transition-state theory on r2SCAN+rVV10 run on amorphous SiO2 with 4.1 F per nm², reaction F* + Hf(MeCp)2Me(OMe) → Me* + Hf(MeCp)2F(OMe) (Hf(MeCp)2Me(OMe) = methoxo(methyl)bis(methylcyclopentadienyl)hafnium), 1.45 nm² cell, gas at 10 Pa (remark: this method missed its lab check on sticking probabilities; a lower path may exist; one patch of a glass that a learned potential made; the adsorbed molecule has a nearly broken bond; the slab has a lower form; with estimated vibrations) finished: log₁₀ of the net reaction rate per surface site (s⁻¹) at 150 °C, side reactions ignored = -10.4, log₁₀ of the net reaction rate per surface site (s⁻¹) at 250 °C, side reactions ignored = -9.3, log₁₀ of the net reaction rate per surface site (s⁻¹) at 350 °C, side reactions ignored = -8.5, log₁₀ of the net reaction rate per surface site (s⁻¹) at 450 °C, side reactions ignored = -7.9
transition-state theory on rev-vdW-DF2//r2SCAN+rVV10 run on W (110), bare, reaction [C6H5N]H* + Hf(OiPr)4 → [C6H5N]Hf(OiPr)3* + iPrOH (Hf(OiPr)4 = tetraisopropoxohafnium) at a full inhibitor layer of aniline (bound by aniline → C6H6N* + ½ H2; 2.7 per nm²), 1.48 nm² supercell, gas pressure 10 Pa (remark: not checked against measurements; an unconfirmed saddle; the separated products may be too high; with estimated vibrations) finished: log₁₀ of the net reaction rate per surface site (s⁻¹) at 150 °C, side reactions ignored = -3.7, log₁₀ of the net reaction rate per surface site (s⁻¹) at 250 °C, side reactions ignored = -4.1, log₁₀ of the net reaction rate per surface site (s⁻¹) at 350 °C, side reactions ignored = -4.3
transition-state theory on r2SCAN+rVV10 run on bare Cu(111), reaction HfCp(OMe)3 → Hf(C5H5)(OMe)2* + OMe* (HfCp(OMe)3 = (cyclopentadienyl)trimethoxohafnium) at a full inhibitor layer of butanethiol (bound by BuSH → C4H9S* + ½ H2; 6.1 per nm²), less one molecule per cell,, 1.48 nm² cell, gas at 10 Pa (remark: not checked against measurements; a product has no bond to the surface, and might desorb; includes a rearrangement of the surface; the inhibitors move aside, over an unknown barrier; the product can fall back, so it assumes a further step that takes 1 s; with estimated vibrations) finished: log₁₀ of the net reaction rate per surface site (s⁻¹) at 150 °C, side reactions ignored = -30.9, log₁₀ of the net reaction rate per surface site (s⁻¹) at 250 °C, side reactions ignored = -28.1, log₁₀ of the net reaction rate per surface site (s⁻¹) at 350 °C, side reactions ignored = -26.2
transition-state theory on HSE06-D3(BJ)//r2SCAN+rVV10 run on (0001) face of beta-Si3N4 with a mixed termination of 6.0 Cl and 6.0 NH per square nanometre, reaction HfCl4 → HfCl4 (which only trades Cl with the surface, and is left with no bond to it), 1.50 nm² supercell, gas pressure 10 Pa (remark: r2SCAN+rVV10 missed its lab check on sticking probabilities; a product has no bond to the surface, and might desorb; the product can fall back, so it assumes a further step that takes 1 s) finished: log₁₀ of the net reaction rate per surface site (s⁻¹) at 150 °C, side reactions ignored = -16.1, log₁₀ of the net reaction rate per surface site (s⁻¹) at 250 °C, side reactions ignored = -13.1, log₁₀ of the net reaction rate per surface site (s⁻¹) at 350 °C, side reactions ignored = -11.1, log₁₀ of the net reaction rate per surface site (s⁻¹) at 450 °C, side reactions ignored = -9.9
transition-state theory on r2SCAN+rVV10 run on a-HfO2 with a surface OH coverage of 6.7 per nm², reaction O-[C3H9Si]* + HfCpCl3 → O-Hf(C5H5)Cl2* + [C3H9Si]Cl (HfCpCl3 = trichloro(cyclopentadienyl)hafnium) at a full inhibitor layer of (dimethylamino)trimethylsilane (bound by SiMe3(NMe2) + H* → SiC3H9* + C2H7N; 2.5 per nm²), 1.19 nm² supercell, gas pressure 10 Pa (remark: not checked against measurements; one patch of a glass that a learned potential made; with estimated vibrations) finished: log₁₀ of the net reaction rate per surface site (s⁻¹) at 150 °C, side reactions ignored = -22.5, log₁₀ of the net reaction rate per surface site (s⁻¹) at 250 °C, side reactions ignored = -18.9, log₁₀ of the net reaction rate per surface site (s⁻¹) at 350 °C, side reactions ignored = -16.3
transition-state theory on optB88-vdW//r2SCAN+rVV10 run on amorphous Al2O3 with 7.2 OH per nm², reaction SiMe2Cl2 → SiMe2Cl* + Cl* (with one of the surface's OH pulled off it and onto the Si in the product's settled form, so that the unit has no bond to the surface; SiMe2Cl2 = dichlorodimethylsilane), 1.11 nm² cell, gas at 10 Pa (remark: r2SCAN+rVV10 missed its lab check on sticking probabilities; a lower path may exist; a product has no bond to the surface, and might desorb; one patch of a glass that a learned potential made; the product can fall back, so it assumes a further step that takes 1 s; the slab has a lower form; with estimated vibrations) finished: log₁₀ of the net reaction rate per surface site (s⁻¹) at 150 °C, side reactions ignored = -4.4, log₁₀ of the net reaction rate per surface site (s⁻¹) at 250 °C, side reactions ignored = -3.7, log₁₀ of the net reaction rate per surface site (s⁻¹) at 350 °C, side reactions ignored = -3.3, log₁₀ of the net reaction rate per surface site (s⁻¹) at 450 °C, side reactions ignored = -3.9
transition-state theory on optB88-vdW//r2SCAN+rVV10 run on bare Ru(10-10), reaction [C5H14NSi]* + HfCl4 → Cl* + [C5H14NSi]HfCl3* at a full inhibitor layer of (dimethylamino)trimethylsilane (bound by SiMe3(NMe2) → SiC5H14N* + ½ H2; 2.2 per nm²), 0.92 nm² cell, gas at 10 Pa (remark: not checked against measurements; a product has no bond to the surface, and might desorb; from a constrained structure, not a true saddle; its electronic state is in doubt; r2SCAN+rVV10's magnetism here may be an artefact; the product can fall back, so it assumes a further step that takes 1 s; with estimated vibrations) finished: log₁₀ of the net reaction rate per surface site (s⁻¹) at 150 °C, side reactions ignored = -7.8, log₁₀ of the net reaction rate per surface site (s⁻¹) at 250 °C, side reactions ignored = -8.8, log₁₀ of the net reaction rate per surface site (s⁻¹) at 350 °C, side reactions ignored = -9.5
transition-state theory on rev-vdW-DF2//r2SCAN+rVV10 run on Mo (110), bare, reaction Mo(CO)6 → Mo(CO)5* + CO* at a full inhibitor layer of iodoethane (bound by EtI → C2H5* + I*; 2.6 per nm²), less one molecule per cell,, 1.54 nm² supercell, gas pressure 10 Pa (remark: not checked against measurements; from a constrained structure, not a true saddle; other bonds change too; the inhibitors move aside, over an unknown barrier; the rate leaves out the wait in a deeper state, so may be far too fast; the top is only an upper limit; the top may be a constrained point on the way into the layer; with estimated vibrations) finished: log₁₀ of the net reaction rate per surface site (s⁻¹) at 150 °C, side reactions ignored = 4.2, log₁₀ of the net reaction rate per surface site (s⁻¹) at 250 °C, side reactions ignored = 4.2, log₁₀ of the net reaction rate per surface site (s⁻¹) at 350 °C, side reactions ignored = 4.1
transition-state theory on rev-vdW-DF2//r2SCAN+rVV10 run on Pt (111), bare, reaction Hf(OiPr)4 → C12H27HfO4* + H* (by C-H scission; Hf(OiPr)4 = tetraisopropoxohafnium), 1.67 nm² supercell, gas pressure 10 Pa (remark: this method missed its lab check on sticking probabilities; its electronic state is in doubt) finished: log₁₀ of the net reaction rate per surface site (s⁻¹) at 150 °C, side reactions ignored = 4.1, log₁₀ of the net reaction rate per surface site (s⁻¹) at 250 °C, side reactions ignored = 4.1, log₁₀ of the net reaction rate per surface site (s⁻¹) at 350 °C, side reactions ignored = 4.0, log₁₀ of the net reaction rate per surface site (s⁻¹) at 450 °C, side reactions ignored = 4.0
transition-state theory on optB88-vdW//r2SCAN+rVV10 run on TiN(111), with a full layer of O in the places of the next N, and H on one O in three, carrying the product of O-H* + CoCp(CO)2 → O-Co(CO)2* + CpH, reaction Co(CO)2* + H2 → CoH(CO)2* + H* (with that H on an atom that held the fragment), 0.93 nm² supercell, gas pressure 10 Pa (remark: not checked against measurements; includes a rearrangement of the surface; the precursor's own reaction is doubtful; the product can fall back, so it assumes a further step that takes 1 s; with estimated vibrations) finished: log₁₀ of the net reaction rate per surface site (s⁻¹) at 150 °C, side reactions ignored = -17.3, log₁₀ of the net reaction rate per surface site (s⁻¹) at 250 °C, side reactions ignored = -16.2, log₁₀ of the net reaction rate per surface site (s⁻¹) at 350 °C, side reactions ignored = -15.4, log₁₀ of the net reaction rate per surface site (s⁻¹) at 450 °C, side reactions ignored = -14.9
transition-state theory on rev-vdW-DF2//r2SCAN+rVV10 run on Si0.5Ge0.5(100) terminated with OH on the Si atom and H on the Ge atom of every dimer, on alternate sides of the row, reaction MoF6 → MoF6* (in which the surface's Si-Ge bond parts), 1.22 nm² supercell, gas pressure 10 Pa (remark: this method missed its lab check on sticking probabilities; a spin crossing wasn't calculated; an electron probably moves on adsorption; its electronic state is in doubt; one random arrangement of the alloy; other bonds change too; the path was followed in a higher electronic state; with estimated vibrations) finished: log₁₀ of the net reaction rate per surface site (s⁻¹) at 150 °C, side reactions ignored = 1.8, log₁₀ of the net reaction rate per surface site (s⁻¹) at 250 °C, side reactions ignored = 1.2, log₁₀ of the net reaction rate per surface site (s⁻¹) at 350 °C, side reactions ignored = -0.7, log₁₀ of the net reaction rate per surface site (s⁻¹) at 450 °C, side reactions ignored = -2.3
transition-state theory on r2SCAN+rVV10 run on hydroxylated rutile SnO2(110), with 4.7 terminal OH and 4.7 bridging OH per nm², reaction O-H* + MoO2Cl2 → O-MoOCl2(OH)*, 1.29 nm² supercell, gas pressure 10 Pa (remark: this method missed its lab check on sticking probabilities; a lower path may exist; other bonds change too; sensitive to the slab's thickness; the product can fall back, so it assumes a further step that takes 1 s; the product is barely a minimum; with estimated vibrations) finished: log₁₀ of the net reaction rate per surface site (s⁻¹) at 150 °C, side reactions ignored = -3.2, log₁₀ of the net reaction rate per surface site (s⁻¹) at 250 °C, side reactions ignored = -5.2, log₁₀ of the net reaction rate per surface site (s⁻¹) at 350 °C, side reactions ignored = -6.5, log₁₀ of the net reaction rate per surface site (s⁻¹) at 450 °C, side reactions ignored = -7.4